Calculated properties

Crystal, Symmetry, System, Method, Reflectance at 589 nm [%], Refractive index at 589 nm, Extinction coefficient at 589 nm, Refractive index at 193 nm, Extinction coefficient at 193 nm
WO₂, "Pbcn, No. 60", -, SCAN+rVV10, 25.81, 2.511, 1.101, 1.849, 1.116
Sb₄GaN₄As, "I4̄m2, No. 119", in the In₄GaN₄As lattice, DFT-r2SCAN, 47.75, 2.497, 2.624, 1.787, 1.763